Simulation summary

crystal & symmetry & system & theory & remark & result \\
\hline
Ti3Ni & P63/mmc & - & r²SCAN & doubtful: it includes the strain energy of another functional's geometry & ΔE$_{mix}$ vs. P63/mmc Ti and P63/mmc Ni -78.03 meV atom⁻¹ \\
Ag$_{2}$WSe$_{4}$ & I-42m & nanosheet, 1 ML & r2SCAN+rVV10 & - & cleaving energy 0.31 J m-2 \\
V$_{3}$W & Fm-3m & neutral antisite vanadium on the tungsten sublattice, supercell size: 32 atoms, chemical potential limit: W-rich & vdW-DF-cx & doubtful: it includes the strain energy of another functional's geometry & formation energy E$_{f}$ 0.34 eV \\
Y$_{4}$Sb$_{3}$Bi & Pm-3m & Se$_{\mathrm{Bi}}$ defect, substituted fraction x = 1/4 & rev-vdW-DF2 & doubtful: it includes the strain energy of another functional's geometry & substitution energy -1.97 eV \\
TiMo$_{3}$Se$_{7}$Te & P1 & S$_{\mathrm{Se}}$ defect (site 3 of 7), substituted fraction x = 1/14 & HSEsol+SOC & - & near-Fermi-level density of states (DOS, window half-width ≈ 0.4 eV) 0.216 states/eV per atom \\
ZrCuSn & P6$_{3}$mc & - & PBEsol & - & near-Fermi-level density of states (DOS, window half-width ≈ 0.4 eV) 0.408 states/eV per atom \\
ordered Ba$_{0.5}$Sr$_{1.5}$Zn & C2/m & neutral V$_{\mathrm{Zn}}$ defect (site 1 of 2), relative to the pure elements, supercell of 36 atoms & r2SCAN+SOC & doubtful: it includes the strain energy of another functional's geometry & formation energy E$_{f}$ 0.67 eV \\
RbPbTlBr$_{6}$ & P312 & - & PBEsol & - & electron effective mass 0.96 mₑ \\